Compound & Symmetry & Method & Remark & Energy of mixing from Mg2ZnO3 and Cd2ZnO3 in the P-3m1 structure [meV/atom] \\
\hline
MgCd3Zn2O6 & P3m1 & DFT-PBEsol & doubtful: the cell and its end members may not have kept one structure & 15.64 \\
Mg3CdZn2O6 & P3m1, No. 156 & PBE+D3(BJ) & doubtful: it includes the strain energy of another functional's geometry & 19.11 \\
MgCdZnO3 & P3m1, No. 156 & PBE+D3(BJ) & doubtful: it includes the strain energy of another functional's geometry & 24.83 \\